Simulation summary

Zr8NO2, (10-10) thin film, about 12 Å thick (on the ordered crystal's own axes), with Se for the outermost O
functional: hybrid DFT (HSE06)
theoretical E_gap: 0.00 eV

AgIn3 (P-6m2), (11-20) surface, 4.8 Å film
functional: SCAN+rVV10
theoretical E_gap: 0.00 eV

In4GaP4As (No. 44), (010) face, 4.1 Å film
functional: AM05
theoretical E_gap: 1.40 eV

Al4AsSb3 (P3m1), (11-20) surface, 6.4 Å film
functional: hybrid DFT (HSE06)
theoretical E_gap: 1.18 eV

AgSn2As3 (Cc), (010) surface, 6.4 Å film
functional: HISS
remark: doubtful: the gap is so narrow that the bands may be crossed or inverted
theoretical E_gap: 0.11 eV

CuB2C8N8 (No. 12)
functional: DFT (LDA)
theoretical E_gap: 0.74 eV

La3Pd6Zn2Al (No. 164), (10-10) face, 9.8 Å film
functional: HSEsol
theoretical E_gap: 0.00 eV

TaNb2HfO8 (Pmmm)
functional: TPSS
theoretical E_gap: 0.00 eV

Rb2NbO3F (No. 107), (100) face, 4.0 Å film
functional: hybrid DFT (HSE06)
theoretical E_gap: 4.56 eV

Ta8Nb (No. 139)
functional: r²SCAN+SOC
theoretical E_gap: 0.00 eV

SnZnO2 (Pm), (010) surface, 15.3 Å film
functional: HSE03
theoretical E_gap: 1.63 eV

Ge2STe (No. 11)
functional: HISS
theoretical E_gap: 0.92 eV